Calculated properties

Within r2SCAN meta-GGA, ordered Cs2Ga0.5Al0.5Bi2 [P2_1/m, no. 11] (element: Bi) is found to have an average Bi 4f7/2 screening shift of 0.24 eV.
Within r2SCAN meta-GGA, Bi3SbAs2 [Cm] (element: Bi) is found to have an average Bi 4f7/2 screening shift of -0.09 eV.